Simulation summary

crystal & system & theory & remark & result \\
\hline
fully OH-covered Si-face 4H-SiC(0001) surface (one OH on each surface Si) & band of the bend of OH bonded to Si (5 modes per cell) at the reacting site after the step O-H* + MoO2Cl2 → O-MoO2Cl* + HCl, computational cell 1.0 nm² in area & rev-vdW-DF2 & not checked against measurements; an idealized termination; the product may have lower forms & IR band intensity per simulation cell (electric field along the surface normal) 59 km/mol \\
OH-terminated α-cristobalite SiO$_{2}$(101) with 4.9 single Si-OH groups per nm² & band of the antisymmetric Mo-Cl stretch of Cl bonded to Mo (the lower in wavenumber of 2 such; one mode per cell) at the reacting site before the step O-MoCl4* + AlMe3 → O-MoMeCl3* + AlMe2Cl (earlier: MoCl5 binds at O-H and loses Cl as HCl), computational cell 1.6 nm² in area & r2SCAN+rVV10 & not checked against measurements; less sure, as it couples to atoms that were held & IR band intensity per simulation cell (electric field along the surface normal) 6.4 km/mol \\
clean Mo(110) surface & band of the antisymmetric Mo-N stretch of NH2 bonded to two Mo (one mode per cell) at the reacting site before the step NH2* → NH* + H* (earlier: NH2 is adsorbed alone), computational cell 1.1 nm² in area & rev-vdW-DF2 & not checked against measurements & IR band intensity per simulation cell (electric field along the surface normal) 0.0 km/mol \\
H-terminated Si(110) (apart from the reaction site) & band of the bend of SiH bonded to three Si (the higher in wavenumber of 2 such; one mode per cell) beside the reacting site before the step SiH3CH3(g) → SiH2CH3* + H* (at two bonded surface atoms (bare Si and bare Si)), computational cell 1.3 nm² in area & DFT (PBEsol) & not checked against measurements; rough, from few k-points & infrared band strength per cell, summed over the two in-plane axes 480 km/mol \\